Calculated properties

Task: estimate the r2SCAN+D3(BJ) result for BiTe2 (C2/m).
Answer: mean first-shell distance at the Te site 2.998 Å

Q: What does DFT (PBE) give for BaTiTe3 (Pm)?
A: The mean first-shell distance at the Te site is 2.703 Å.